Computed values

compound  space group  case  functional  remark  result
SiO2 on Si0.75Ge0.25(001) strained to Si  -  Ge atom (bonded to 3 Si at 2.41 to 2.53 Å and 1 Ge at 2.43 Å; 3.6 Å from the defect's centre; 6.5 Å into the Si0.75Ge0.25 from the other interface) at a Si vacancy (charge 0; 8.9 Å into the Si0.75Ge0.25 from the interface) in a stack  r2SCAN ΔSCF on HSE06 geometries  atoms' shifts narrowly missed their lab check; one small model of the interface; the alloy is an ordered stand-in  Ge 2p binding energy shift referenced to the average in the interior of defect-free Si$_{0.75}$Ge$_{0.25}$ 0.02 eV
H$_{2}$F$_{3}$⁻-induced splitting of the Si–N bond of the water-solvated silicon nitride cluster Si(NH$_{2}$)(OH)$_{2}$-N(SiH$_{3}$)$_{2}$  -  with 3 extra explicit water molecules and 1 M etchant, via an associative route other than the lowest route identified  PBE0-D3(BJ)/SMD//B3LYP-D4  this method missed its lab check; ωB97M-V's Si-N barriers are far below those from measured etch rates  activation free energy at 25 °C (largest rise from the reactants or any earlier minimum) 38.0 kJ mol⁻¹
4-atom Zn cluster on a single sheet of h-BN  -  unreacted with the surface  rev-vdW-DF2  the same calculation in r2SCAN+rVV10 missed its lab check  energy of the heaped or upright form relative to the flat-lying form -0.30 eV
gaseous Co(CF3)(CO)3  -  name: tricarbonyl(trifluoromethyl)cobalt  G0W0@ωB97X-D3(BJ)//ωB97X-D3(BJ)  not checked against measurements; a ground state's spin is unsure  binding energy of occupied level 19 counted down from the HOMO, degenerate levels counted once 36.9 eV; binding energy of occupied level 20 counted down from the HOMO, degenerate levels counted once 39.5 eV
TiO$_{2}$:B (anatase, 3 B_Ti and 1 B_int in 12 formula units)  -  most stable arrangement identified, P1 cell fully relaxed at 0 GPa, ideal anatase axis convention with a ≤ b  DFT-PBEsol  not checked against measurements  unit-cell dimension a 3.750 Å; unit-cell edge length b 3.788 Å; unit-cell edge length c 9.830 Å; formula-unit volume 34.90 Å³; maximum deviation of the cell angles from 90° 1.5 degrees
Al_Ni at the Si-terminated NiSi$_{2}$(111)/Ta-terminated WC-type TaN(0001) coincidence interface  -  1 solute per 0.88 nm², 7:12 surface unit cell match, twist angle 10.9°, TaN strain -1% and -1%  DFT-PBEsol  the same calculation in r2SCAN missed its lab check; an idealized interface, with no sites tried inside the TaN; the conductor would break within itself first  free-surface minus interface segregation energy per solute atom (Rice-Wang, negative = embrittling), with the solute on the TaN fracture surface 0.64 eV
monoclinic zirconia  -  pair made of an oxygen interstitial and a silicon substitutional on zirconium, charge +1, spin 1/2, about C1 symmetry, nucleus: Si with 6 O at 1.73 to 1.87 Å, part of the defect, 1.85 Å from the atom with the most spin  r2SCAN on HSE06 geometries  -  spin density integrated over the atom's Voronoi cell -0.007 electrons
niobium nitride  No. 187  Rh solute, chemical potentials bounded by the elemental phases or spontaneous vacancy formation, competing compounds not considered  RPBE on r2SCAN geometries  the same calculation in r2SCAN missed its lab check; this route is in doubt  equilibrium activation energy for diffusion by the N vacancy mechanism, relative to its most stable site (Nb-rich limit) 6.55 eV; equilibrium activation energy Q for diffusion via N vacancies in the N-rich limit, measured from its lowest-energy site 12.28 eV
hydrogen-terminated Ge(111) surface  -  reaction SnCl2(g) + H* → SnHCl2* (insertion in a surface bond) at a surface Ge atom, surface cell area 1.25 nm²  RPBE//r2SCAN+rVV10  not checked against measurements  adsorption energy before reaction, E(adsorbed) − E(separated) 0.03 eV; energy of the product relative to the separated reactants 0.18 eV
Ir(acac)(CO)$_{2}$* → Ir(acac)(CO)* + CO* step on iridium (111) bearing 23.0 B per nm²  -  1.61 nm² cell, acac: acetylacetonate  harmonic transition-state theory on RPBE//rev-vdW-DF2  the layer has a lower arrangement that the search missed; the barrier may be far too high, as the path may not begin at the reactant's lowest pose; the surface itself rearranges; the search may have missed a lower arrangement of the layer; may be too fast, as any rise to the separated fragments isn't counted  log10 k$_{fwd}$ (s⁻¹) at 200 °C 11.5; log10 k$_{fwd}$ (s⁻¹) at 300 °C 12.0; log10 k$_{fwd}$ (s⁻¹) at 400 °C 12.4; log₁₀ of the surface reaction probability per collision from the gas phase at 300 °C -3.6
an extra Mo atom in amorphous ZrSiO4  -  charge +5, Fermi level at mid-gap, mean over cells' lowest sites  PBEsol on r2SCAN geometries  not checked against measurements; a learned potential made the glass  solution energy with bulk molybdenum as the reference state 2.20 eV; E$_{sol}$ vs. isolated Mo atom -4.92 eV
amorphous Ga-Zn oxide (Ga:Zn = 2:1)  -  Ga atom (bonded to 5 O; 3.17 Å from the defect) at interstitial H (charge +1; as a hydroxyl; nearest metals Ga at 2.3 Å, Zn at 2.5 Å, Zn at 2.5 Å, Ga at 2.9 Å and Ga at 3.1 Å)  DFT-r2SCAN  not checked against measurements; a learned potential made the glass; without the cell's charged background, about 0.2 eV higher per unit of positive charge; with the core hole its sign may differ  initial-state Ga 1s binding energy relative to the average for gallium in the defect-free film -0.05 eV; initial-state Ga 1s core-level shift (CLS) from the same atom's binding energy in the pristine structure 0.20 eV
surface-hydroxylated m-HfO$_{2}$($\bar{1}$11) (2.3 OH_t and 2.3 OH_br per nm²)  -  N atom (in C8H24N4Ta; bonded to 2 C and Ta; one of 3 alike) of the adsorbed product of the step O-H* + Ta(NMe2)5 → O-Ta(NMe2)4* + HNMe2, surface coverage 0.76 nm⁻²  HSE06 ΔSCF on r2SCAN+rVV10 geometries  not checked against measurements; the product may have lower forms  core-level N 1s binding-energy shift relative to N bonded to 2 C and Ta in gaseous Ta(NMe2)5, a mean over 5 such atoms 0.09 eV
gas-phase oxygen transfer Ir(hfac)(CO)2 + N2O → IrO(hfac)(CO)2 + N2  -  hfac: hexafluoroacetylacetonate  PBE0-D3(BJ)//ωB97X-D3(BJ)  the same calculation in ωB97M-V missed its lab check on activation energies; a far lower saddle may exist  ΔH$_{TS}$ (298 K, singlet, step 1 of 2, vs. separated reactants) 194.4 kJ mol⁻¹
reaction Rh(EtCp)(cod)* → Rh(EtCp)* + cod* on Rh(111) precovered with 1.3 (EtCp) per nm²  -  1.57 nm² cell, cod: 1,5-cyclooctadiene  harmonic transition-state theory on rev-vdW-DF2  this method missed its lab check on clean surfaces' barriers; DFT didn't follow the whole path; may be too fast, as any rise to the separated fragments isn't counted  log10 k$_{fwd}$ (s⁻¹) at 200 °C -1.5; log10 k$_{fwd}$ (s⁻¹) at 300 °C 1.1; log10 k$_{fwd}$ (s⁻¹) at 400 °C 3.0
SnF$_{4}$(001)  -  reaction Sn* + 4 F* + CH3COOH(g) → Sn vacancy + SnF3(CH3COO)(g) + HF(g) at a top Sn atom (originally bonded to 6 F), surface unit cell of 1.65 nm²  rev-vdW-DF2//r2SCAN+rVV10  r2SCAN+rVV10 missed its lab check on which materials etch  overall reaction energy, normalized per atom removed 2.98 eV
the reaction Al(N(CH3)2)3* + CuCl* → Al(N(CH3)2)3Cl* + Cu* on Al/Cu-terminated η2-CuAl(001) (axes b < c < a)  -  -  harmonic transition-state theory on RPBE//rev-vdW-DF2  -  log10 of the forward rate constant in site⁻¹ s⁻¹ at 200 °C and unit coverages -1.3; log10 of the forward rate constant in site⁻¹ s⁻¹ at 300 °C and unit coverages 1.0; log10 of the forward rate constant in site⁻¹ s⁻¹ at 400 °C and unit coverages 2.6; log10 of the reverse rate constant in s⁻¹ at 300 °C, per site at unit coverages 7.4
antipolar orthorhombic (Pbca) HfO2 with Al on 6.25% of the cation sites, Gd on 6.25% of the cation sites and compensating vacancies on 3.12% of the O sites  -  stress-free, one quasi-random Hf28Al2Gd2O62 cell  DFT-PBEsol  not checked against measurements; the polar phase is strongly distorted  relative energy with respect to the ferroelectric Pca2_1 phase -10.5 meV per formula unit
bixbyite In2O3  Ia-3  Rh on In's site, on the In site with 6 O neighbours at a mean 2.18 Å, net spin 2 μB at charge +2 and 1 μB at charge +1  HISS  such values missed their lab check  reorganization energy in charge state +2, from the optimized geometry of charge state +1 0.82 eV; Huang–Rhys factor on the q = +2 potential energy surface, starting from the q = +1 structure 20; effective phonon energy at charge +2, +2/+1 configuration coordinate 36 meV; reorganization energy in charge state +1, from the optimized geometry of charge state +2 1.01 eV; Huang–Rhys factor on the q = +1 potential energy surface, starting from the q = +2 structure 24; effective phonon energy at charge +1, +2/+1 configuration coordinate 37 meV
hydroxylated hexagonal La$_{2}$O$_{3}$(0001) surface with 10.0 OH/nm²  -  band of the antisymmetric La-O stretch of O bonded to Hf and three La (one mode per cell) at the reacting site after the step O-HfCl3* + H2O → O-HfCl2(OH)* + HCl (earlier: HfCl4 binds at O-H and loses Cl as HCl), 1.2 nm² supercell  DFT-PBEsol  not checked against measurements; one of several forms of this termination; the product may have lower forms; less sure, as it couples to atoms that were held; rough, from few k-points  I$_{IR}$ per cell (in-plane, x + y) 130 km/mol
clean anatase TiO$_{2}$(101) surface  -  ordered monolayer of the phosphonic acid C6H6F9O3P (R-PO(OH)2 → RPO3H* + H*, R = 1H,1H,2H,2H-perfluorohexyl, H* on a surface anion), 2.58 × 10¹⁴ molecules/cm², 1 per cell  rev-vdW-DF2  -  N$_{gauche}$ in the tails 0 per cell; avg. no. of bonds to substrate 2 per molecule; average O(molecule)–Ti(surface) bond distance 2.04 Å
H diffusion along the coincidence interface of Mo(001) with TiN(001)  -  8:9 coincidence cell, rotation angle 45°, TiN strained by -0.7% and -0.7%  RPBE  the same calculation in r2SCAN missed its lab check; an idealized interface  H_i migration barrier, [010] direction 0.47 eV; H_i migration barrier, [$\bar{1}$00] direction 0.47 eV
F on O's site in amorphous Ga-Zn oxide (Ga:Zn = 1:1)  -  at an O site originally bonded to Ga at 1.83 Å, Zn at 1.97 Å, Zn at 2.07 Å, Zn at 2.31 Å  HISS  a learned potential made the glass; not checked against measurements; one site in one model  Fermi level, counted upwards from the conduction band minimum, at which the ion takes two electrons and parts into a neutral O vacancy and a distant ion (charge +1) -0.31 eV
non-polar orthorhombic (Pbcn) HfO2 with Ba on 6.25% of the cation sites and Nb on 12.5% of the cation sites  -  stress-free, one quasi-random Hf26Nb4Ba2O64 cell  DFT-PBEsol  not checked against measurements  relative energy with respect to the ferroelectric Pca2_1 phase -7.2 meV per formula unit